Computed values

[DD-PBE0] Cl on O's site in amorphous InGaZnO4 of low density (4.75 g/cm³), at an O site originally bonded to Ga at 1.82 Å, In at 2.06 Å, In at 2.11 Å (remark: a learned potential made the glass; not checked against measurements; one site in one model; a lower form of another sort isn't counted): reaction energy ΔE for V_O (charge 0) + ½Cl2 → filled site (charge +1) with E_F at the conduction band minimum (negative if favourable) = -0.79 eV, reaction energy ΔE for V_O (charge +2) + ½Cl2 → filled site (charge +1) with E_F at the conduction band minimum (negative if favourable) = -2.39 eV